First-principles data

Task: estimate the DFT (r2SCAN) result for η-Ti3N2.
Answer: number of electrons in occupied 3d states per Ti atom 2.6, Ti 3d-band center vs. EF (occupied states) -2.63 eV, number of electrons in occupied 2p states per N atom 4.2 and N 2p-band center vs. EF (occupied states) -5.44 eV

Q: What does DFT (r2SCAN) give for LiTlTcF6 (P-31c)?
A: The ΔEf is -2.6 eV/atom.

Task: estimate the r2SCAN+U+rVV10 shifted to the HSE06 gap result for K2TlWBr8 (P-1).
Answer: refractive index at 589 nm at 35° to the c axis 1.88, index of refraction at 589 nm along a principal axis tilted 43° from a 1.99 and refractive index for 589 nm light polarised at an angle of 37° to the b-axis 2.34

Q: What does DFT (r2SCAN) give for CaCo2Ga5 (Immm)?
A: The shear modulus of elasticity is 38.2 GPa, the tensile modulus is 99.0 GPa, the negative ratio of transverse to axial strain is 0.29, the ρ is 6.39 g/cc, the incompressibility K is 79.0 GPa and the A^U is 0.26.

Task: estimate the r2SCAN+U+rVV10 shifted to the HSE06 gap result for CsMnInCl6 (P312).
Answer: refractive index extrapolated to infinite wavelength 1.67, optical permittivity ε_opt 2.80, RI at 589 nm 1.70, birefringence in the long-wavelength limit 0.006, Δn at 589 nm 0.008 and reciprocal dispersive power 39

Task: estimate the DFT (r2SCAN) result for Cs2Pb(SeO3)2 (R-3m).
Answer: EFG tensor eigenvalue Vzz for Cs 1.74 ×10²¹ V/m², ηQ(Cs) 0.00, absolute value of eQV_zz/h at the cesium nucleus 0.144 MHz, highest nuclear quadrupole resonance frequency of cesium 0.031 MHz, EFG tensor eigenvalue Vzz for Pb 0.33 ×10²¹ V/m² and ηQ(Pb) 0.00

Q: What does r2SCAN+U give for NaCe(CO3)2 (Pmc2_1)?
A: The spacing between the uppermost valence band and the next one of like spin is 0.00 eV and the energy spacing ΔE between the α- and β-spin valence-band tops is 1.84 eV.

Q: What does DFT (r2SCAN) give for Ni8ZnSn2 (Immm)?
A: The computed SOC-corrected band gap is 0.00 eV.

Q: What does hybrid DFT (HSE06) give for strontium molybdate(VI) (C2/m)?
A: The computed min. direct gap is 5.64 eV and the computed SOC-corrected band gap is 5.64 eV.

Task: estimate the r2SCAN+rVV10 result for BaYAgTe3 (P2_1/m).
Answer: CBM effective mass 0.45 mₑ

Q: What does r2SCAN + SOC give for AgH4F5 (I4_1/a)?
A: The spin splitting ΔEVB is 0.00 meV, the linear-in-k valence-band spin-splitting parameter is 0.00 eV Å, the CB spin splitting is 0.00 meV and the spin-splitting strength α in the conduction band is 0.00 eV Å.

Q: What does DFT (r2SCAN) give for Tl2PdF4 (C2/m)?
A: The Pd–F nearest-neighbor distance is 1.97 Å and the Tl–F nearest-neighbor distance is 2.73 Å.